Computed values

## ZnInGaO4 [R3m], As on O's site, ordered model, (1 Ga + 3 Zn)-coordinated O site, charge -1, no free-carrier scattering, 1e20 defects/cm³
PBEsol (partly with r2SCAN force constants) + T-matrix and Boltzmann transport results
remark: the same calculation in r2SCAN missed its lab check on dopants that give free carriers; the defect's scattering is probably a little low; the change in the bonds probably reaches beyond the atoms calculated; the real, disordered material conducts heat much less well
⟨τph-def⁻¹⟩ at 0.5 THz (IFC perturbation only): 0.038 ns⁻¹
⟨τph-def⁻¹⟩ at 1 THz (IFC perturbation only): 0.79 ns⁻¹
⟨τph-def⁻¹⟩ at 1.5 THz (IFC perturbation only): 7.2 ns⁻¹
⟨τph-def⁻¹⟩ at 2 THz (IFC perturbation only): 71 ns⁻¹
⟨τph-def⁻¹⟩ at 3 THz (IFC perturbation only): 80 ns⁻¹
⟨τph-def⁻¹⟩ at 4 THz (IFC perturbation only): 86 ns⁻¹

## cubic AlSb, H incorporated on the Sb sublattice (H_{Sb}), neutral, off-site H, vacancy–interstitial-like, defect concentration 1×10²⁰ cm⁻³
r2SCAN + T-matrix and Boltzmann transport results
remark: this method missed its lab check; rough, as an atom is too loosely held to be harmonic
⟨τph-def⁻¹⟩ at 0.5 THz (IFC perturbation only): 2.7 ns⁻¹
⟨τph-def⁻¹⟩ at 1 THz (IFC perturbation only): 22 ns⁻¹
⟨τph-def⁻¹⟩ at 1.5 THz (IFC perturbation only): 62 ns⁻¹
⟨τph-def⁻¹⟩ at 2 THz (IFC perturbation only): 79 ns⁻¹
⟨τph-def⁻¹⟩ at 3 THz (IFC perturbation only): 84 ns⁻¹

## β-SiC, W incorporated on the Si sublattice (W_{Si}), charge q = 0, 2S = 2, n_def = 1×10²⁰ cm⁻³
PBEsol (partly with r2SCAN force constants) + T-matrix and Boltzmann transport results
remark: the same calculation in r2SCAN missed its lab check; leaves out scattering by the defect's spin or reorientation; from a small supercell, whose images affect the defect strongly; the force constants are rough; sensitive to a small gap between the defect's levels
⟨τph-def⁻¹⟩ at 2 THz (IFC perturbation only): 0.16 ns⁻¹
⟨τph-def⁻¹⟩ at 3 THz (IFC perturbation only): 0.93 ns⁻¹
⟨τph-def⁻¹⟩ at 4 THz (IFC perturbation only): 3.8 ns⁻¹
⟨τph-def⁻¹⟩ at 6 THz (IFC perturbation only): 170 ns⁻¹
⟨τph-def⁻¹⟩ at 8 THz (IFC perturbation only): 120 ns⁻¹
⟨τph-def⁻¹⟩ at 12 THz (IFC perturbation only): 69 ns⁻¹